Simulation summary

Task: estimate the rev-vdW-DF2//r²SCAN+rVV10 result for tetrakis(dimethylamido)hafnium adsorbed on a full inhibitor layer of aniline (bound by aniline → C6H6N* + ½ H2; 4.0 per nm²) on (2×2)-O/Ru(0001) with 1/4 ML of O at hcp sites (slab cell with a surface area of 1.76 nm²) (remark: not checked against measurements).
Answer: ΔE_ads for the molecularly adsorbed state (negative = stable) -0.61 eV